{"formula": "low-density a-InGaZnO4 (ρ = 5.24 g/cm³)", "case": "Ga atom (bonded to 4 O; 2.70 Å from the defect) at an O vacancy holding two H (charge 0; as two H on metals; the missing O was bonded to 2 Ga and 2 Zn; nearest metals Ga at 1.8 Å, Zn at 2.1 Å, Ga at 2.7 Å, Zn at 2.7 Å and Zn at 3.6 Å)", "xc": "HSE06 on r2SCAN geometries", "remark": "such values missed their lab check; a learned potential made the glass; includes a lasting rearrangement of the glass", "quadrupole coupling C_Q of ⁷¹Ga [MHz]": -15.0}